Task: estimate the PBEsol on r2SCAN geometries result for Zr interstitial in a-W2C (relaxed from the largest voids, mean over sites) (remark: the same calculation in r2SCAN missed its lab check; a learned potential made the glass; a lower path may be missing; an estimate, as the glass settled further at some sites; other atoms move most in some hops; single hops understate the barrier to diffusion).
Answer: saddle-point energy of the lowest-barrier hop relative to bulk Zr 2.73 eV

Q: What does RPBE on r2SCAN geometries give for Y interstitial in a-Ru80P20 (relaxed from the largest voids, mean over sites) (remark: not checked against measurements; a learned potential made the glass; some hops end in hardly any well)?
A: The saddle-point energy of the lowest-barrier hop relative to bulk Y is 1.44 eV.

Task: estimate the PBEsol on r2SCAN geometries result for Rh interstitial in a-Ti37Al27C36 (relaxed from the largest voids, mean over sites) (remark: the same calculation in r2SCAN missed its lab check; a learned potential made the glass; other atoms move most in some hops; some hops don't start from their lowest state; single hops understate the barrier to diffusion).
Answer: saddle-point energy of the lowest-barrier hop relative to bulk Rh -0.59 eV

Task: estimate the RPBE on r2SCAN geometries result for Ta interstitial in a-Ta50Si20N30 (relaxed from the largest voids, mean over sites) (remark: the same calculation in r2SCAN missed its lab check; a learned potential made the glass; other atoms move most in some hops; some hops don't start from their lowest state; an estimate, as the glass settled further at some sites; single hops understate the barrier to diffusion).
Answer: saddle-point energy of the lowest-barrier hop relative to bulk Ta 1.89 eV

Q: What does RPBE on r2SCAN geometries give for Au interstitial in a-Ni55W45 (relaxed from the largest voids, mean over sites) (remark: not checked against measurements; a learned potential made the glass; other atoms move most in some hops)?
A: The saddle-point energy of the lowest-barrier hop relative to bulk Au is 2.84 eV.

Q: What does PBEsol on r2SCAN geometries give for Pd interstitial in a-Ta2N (relaxed from the largest voids, mean over sites) (remark: the same calculation in r2SCAN missed its lab check; a learned potential made the glass; other atoms move most in some hops; the glass settled further at some sites; single hops understate the barrier to diffusion)?
A: The saddle-point energy of the lowest-barrier hop relative to bulk Pd is 1.24 eV.

Q: What does DFT-r2SCAN give for In interstitial in a-Cu50Zr50 (relaxed from the largest voids, mean over sites) (remark: not checked against measurements; a learned potential made the glass; some hops don't start from their lowest state; some hops end in hardly any well)?
A: The saddle-point energy of the lowest-barrier hop relative to bulk In is 0.94 eV.